First-principles data

When Hf1 Si4 Ta1 (F222, No. 22) is calculated with PET-OMat-S (machine-learned potential), the formation energy is -0.5 eV per atom.
When Hf5 Si3 (P6<sub>3</sub>/mcm, No. 193) is calculated with MACE-MPA-0 (machine-learned potential), the formation energy is -0.7 eV per atom. When it is measured, the formation enthalpy is -0.7236 eV/atom (298 K).
We ran rev-vdW-DF2 on C5 Ge2 Si4 Ta3 (Cm, No. 8) (remark: doubtful: it includes the strain energy of another functional's geometry) and found that its formation energy is 0.2 eV per atom.
We ran DFT-LDA on Hf1 Se6 Zr2 (Immm, No. 71) and found that its formation energy is -1.0 eV per atom.